{"formula": "HfY2P3", "sg": "I4/mmm", "case": "(110) face, 13.6 Å film", "xc": "hybrid DFT (HSE06)", "computed bandgap [eV]": 0.00}
{"formula": "RuSc4Mg3", "sg": "P4/mmm", "xc": "hybrid DFT (HSE06)", "computed bandgap [eV]": 0.00}
{"formula": "Pd2Pt7", "sg": "P-31m", "case": "(0001) face, 6.8 Å film", "xc": "hybrid DFT (HSE06)", "computed bandgap [eV]": 0.00}
{"formula": "GaZn3Pt4", "sg": "I4/mmm", "case": "(100) face, 8.0 Å film", "xc": "HISS", "computed bandgap [eV]": 0.00}
{"formula": "gahnite (zinc aluminate)", "xc": "hybrid DFT (HSE06)", "computed bandgap [eV]": 5.98}
{"formula": "Nb3Si2", "sg": "P4/mbm", "xc": "r²SCAN-L", "computed bandgap [eV]": 0.00}
{"formula": "Al2GaP3", "sg": "P31m", "case": "(10-10) face, 5.8 Å film", "xc": "hybrid DFT (HSE06)", "computed bandgap [eV]": 1.96}
{"formula": "VO2", "sg": "I4/m", "case": "(100) surface, 15.0 Å film", "xc": "hybrid DFT (HSE06)", "remark": "doubtful", "computed bandgap [eV]": 0.35, "lab value": "bulk VO2 (phase not stated): band gap = 0.67 eV (semiconducting state, below transition)"}
{"formula": "RuMn4Nb5", "sg": "P4/mmm", "xc": "HISS", "computed bandgap [eV]": 0.00}
{"formula": "Al3NiCoIr", "sg": "Amm2", "case": "(010) face, 4.1 Å film", "xc": "DFT (PBEsol)", "computed bandgap [eV]": 0.00}
{"formula": "OsMn4Si", "sg": "P2/m", "xc": "HSEsol", "computed bandgap [eV]": 0.00}
{"formula": "IrCo2Cu2Al5", "sg": "C2/m", "case": "(010) surface, 6.0 Å film", "xc": "hybrid DFT (HSE06)", "computed bandgap [eV]": 0.00}
{"formula": "cobalt diselenide (CoSe2)", "case": "(100)-cut slab, about 9 Å thick", "xc": "hybrid DFT (HSE06)", "computed bandgap [eV]": 0.00}
{"formula": "ZnHf2N", "case": "(11-20)-cut slab, about 10 Å thick (on the ordered crystal's own axes), with Mg for the outermost Zn", "xc": "HSE03", "computed bandgap [eV]": 0.00}
{"formula": "Pt2GdSi2", "sg": "P4/nmm", "case": "(100) face, 6.3 Å film", "xc": "HSEsol", "computed bandgap [eV]": 0.00}
{"formula": "PdIn2", "sg": "Fm-3m", "case": "(111) surface, 18.3 Å film", "xc": "hybrid DFT (HSE06)", "computed bandgap [eV]": 0.00}